First-principles data

PBE+D3 run on Sn2Cd3Ag3 (Pmm2), shear strain of +1.5% between the [001] and [100] directions finished: theoretical VBM–CBM gap = 0.00 eV
DFT-PBE run on Al8CuRh2Co (Cmmm) finished: theoretical VBM–CBM gap = 0.00 eV
PBE0@PBE run on Al3YN4 (Cmmm), -1.5% equibiaxial strain in (001) finished: theoretical VBM–CBM gap = 3.56 eV
DFT-PBE run on Al2InScN4 (P3m1) finished: theoretical VBM–CBM gap = 1.61 eV
optB88-vdW run on SnTaSr2O6 (Fm-3m) finished: theoretical VBM–CBM gap = 0.00 eV
DFT-HSE06 run on 3R-CuInO2 finished: theoretical VBM–CBM gap = 1.50 eV
DFT-PBE run on Ga3Sb2As (Imm2) finished: theoretical VBM–CBM gap = 0.00 eV
DFT-HSE06 run on stannite Cu2CdSnS4 (I-42m), on the lattice of Cu2ZnSnS4 finished: theoretical VBM–CBM gap = 1.14 eV [experimental value: unstrained Cu2CdSnS4 (tetragonal, I-42m): band gap 1.4 eV]
HSE06@PBE run on CaH2O2, sheet, +1.5% biaxial strain in its plane finished: theoretical VBM–CBM gap = 5.35 eV
vdW-DF-cx run on NiRuGe4 (R-3m), using the RuNiSi4 cell parameters finished: theoretical VBM–CBM gap = 0.00 eV
HSE06@PBE run on AlGaN2 (Pmn2_1) finished: theoretical VBM–CBM gap = 4.03 eV
PBE0@PBE run on Hf2SiN4 (I-42d) finished: theoretical VBM–CBM gap = 3.45 eV
vdW-DF-cx run on MnFe7N2 (P4/mmm) finished: theoretical VBM–CBM gap = 0.00 eV
DFT-PBE run on AlZn2Mn3 (P4/mmm) finished: theoretical VBM–CBM gap = 0.00 eV
DFT-PBE run on VSiC2 (P3m1), using the NbSiC2 cell parameters finished: theoretical VBM–CBM gap = 0.00 eV
DFT (LDA) run on SnPBr (P3m1) finished: theoretical VBM–CBM gap = 0.52 eV
HSE06@PBE run on LaAs2AlO6 (R3), pressure: 7.5 GPa finished: theoretical VBM–CBM gap = 4.64 eV
DFT-PBE run on NaLaTi2O6 (Amm2) finished: theoretical VBM–CBM gap = 2.12 eV
HSE06@PBE run on Mo2W2Se5Te3 (P3m1) finished: theoretical VBM–CBM gap = 0.74 eV
DFT (LDA) run on LiGaSSe (P3m1), +1% biaxial strain in the (0001) plane finished: theoretical VBM–CBM gap = 0.00 eV
PBE0 run on GeSi9 (I-4m2) finished: theoretical VBM–CBM gap = 1.73 eV
DFT-PBE run on Bi2VAsO8 (I-4), -0.8% biaxial strain in the (110) plane finished: theoretical VBM–CBM gap = 2.34 eV
HSE03 run on low cristobalite (SiO2), +1.5% equibiaxial strain in (001) finished: theoretical VBM–CBM gap = 7.02 eV [experimental value: unstrained SiO2 (amorphous, fused silica): band gap 9.0 eV (298 K)]
rev-vdW-DF2 run on GeBiSbTe4 (R3m), -1.6% biaxial strain in the (0001) plane (remark: doubtful: the gap is so narrow that the bands may be crossed or inverted) finished: theoretical VBM–CBM gap = 0.03 eV [experimental value: unstrained GeBiSbTe4 (trigonal, R-3m): band gap 0.2 eV]